Task: estimate the rev-vdW-DF2 result for the band of the rock of CH3 bonded to C (mixed with the C-C stretch of CH3 bonded to C; the 2nd highest in wavenumber of 3 such; 5 modes per cell) at the reacting site after the step O-H* + Mo(NtBu)2(NMe2)2 → O-Mo(NtBu)2(NMe2)* + HNMe2 on hydroxylated (101) face of α-cristobalite SiO2 with 4.9 OH nm⁻² present as single silanols (1.6 nm² per periodic cell) (remark: such values missed their lab check in r2SCAN+rVV10; the product may have lower forms).
Answer: intensity-weighted average harmonic wavenumber 923 cm-1